DFT results

Q: What does PBEsol ΔSCF on r2SCAN+rVV10 geometries give for a surface Si atom (bonded to F and 3 O, and to N of the adsorbate; 1.3 Å below the adsorbate-free surface's top heavy atom) beside intact adsorbed N2H4 on α-cristobalite SiO2(101) surface with 4.9 F atoms per nm² (surface coverage 0.61 nm⁻²) (remark: its lab check passed, but had no case like this)?
A: The binding energy Eb of the silicon 2p3/2 level with respect to the vacuum level of the surface without adsorbates (calibrated to one measured line) is 109.60 eV and the ΔEB(Si 2p3/2) relative to the substrate line is 0.09 eV.

Task: estimate the PBEsol ΔSCF on r2SCAN+rVV10 geometries result for a surface Si atom (bonded to 3 N, and to Cl of the adsorbate; 0.3 Å above the adsorbate-free surface's top heavy atom) beside intact adsorbed SiH2Cl2 on bare (10-10) face of beta-Si3N4 (surface coverage 0.76 nm⁻²) (remark: its lab check passed, but had no case like this; at best metastable, as a reacted form is lower).
Answer: binding energy Eb of the silicon 2p3/2 level with respect to the vacuum level of the surface without adsorbates (calibrated to one measured line) 108.12 eV and ΔEB(Si 2p3/2) relative to the substrate line 0.85 eV

Task: estimate the PBEsol ΔSCF on r2SCAN+rVV10 geometries result for a Si atom (in C3H9Si; bonded to 3 C, and to O of the surface) of reacted SiMe3Cl (split into C3H10OSi (with OH from the slab, with no bond to the surface) and Cl (on Zn)) on hydroxylated hexagonal (wurtzite) ZnO(10-10) with terminal OH at 3.0, bridging OH at 3.0 and H2O at 3.0 per nm² (surface coverage 0.75 nm⁻²) (remark: its lab check passed, but had no case like this; other products may be lower).
Answer: binding energy Eb of the silicon 2p3/2 level with respect to the vacuum level of the surface without adsorbates (calibrated to one measured line) 105.60 eV

Task: estimate the HSE06 ΔSCF on r2SCAN+rVV10 geometries result for a surface Si atom (bonded to H and 3 C; level with the adsorbate-free surface's top heavy atom) beside reacted PH3 (split into PH2 (on C) and H (on Si)) on clean (11-20) surface of the 4H polytype of SiC (surface coverage 0.93 nm⁻²) (remark: its lab check passed, but had no case like this; other products may be lower).
Answer: binding energy Eb of the silicon 2p3/2 level with respect to the vacuum level of the surface without adsorbates (calibrated to one measured line) 105.40 eV and ΔEB(Si 2p3/2) relative to the substrate line -0.16 eV

Q: What does HSE06 ΔSCF on r2SCAN+rVV10 geometries give for a surface Si atom (bonded to Si and 2 Ge, and to C of the adsorbate; 0.5 Å below the adsorbate-free surface's top heavy atom) beside reacted Pt(MeCp)Me3 (split into C8H13Pt (on Ge and Si) and CH3 (on Si)) on clean, dimerized Si0.5Ge0.5(100) with p(2x2) dimer buckling (surface coverage 0.82 nm⁻²) (remark: its lab check passed, but had no case like this; one random arrangement of the alloy; other products may be lower)?
A: The binding energy Eb of the silicon 2p3/2 level with respect to the vacuum level of the surface without adsorbates (calibrated to one measured line) is 104.24 eV and the ΔEB(Si 2p3/2) relative to the substrate line is 0.01 eV.

Task: estimate the PBEsol ΔSCF on r2SCAN+rVV10 geometries result for a Si atom (in C6H18N3Si; bonded to 3 N, and to Ta of the surface) of reacted SiH(NMe2)3 (split into C6H18N3Si (on Ta) and H (on Ta)) on bare (110)-oriented tantalum surface (surface coverage 0.81 nm⁻²) (remark: its lab check passed, but had no case like this; other products may be lower).
Answer: Si 2p3/2 core-level binding energy relative to EF (calibrated against one experimental peak) 100.68 eV

Q: What does HSE06 ΔSCF on r2SCAN+rVV10 geometries give for a Si atom (in a molecule with no bond to the surface; bonded to N and 3 C) of intact adsorbed trimethyl(pyrrolidino)silane on hydroxylated α-Al2O3(0001), with 15.3 bridging OH per nm² (coverage 0.73 per nm²) (remark: its lab check passed, but had no case like this)?
A: The binding energy Eb of the silicon 2p3/2 level with respect to the vacuum level of the surface without adsorbates (calibrated to one measured line) is 105.10 eV.

Q: What does PBEsol ΔSCF on r2SCAN+rVV10 geometries give for a Si atom (in Cl4Si2; bonded to 2 Cl and Si, and to N of the surface; one of 2 alike) of reacted Si2Cl6 (split into Cl4Si2 (on Ga and N) and 2 × Cl (on Ga)) on pristine GaN (10-10) facet (surface coverage 1.01 nm⁻²) (remark: its lab check passed, but had no case like this; other products may be lower)?
A: The binding energy Eb of the silicon 2p3/2 level with respect to the vacuum level of the surface without adsorbates (calibrated to one measured line) is 107.39 eV.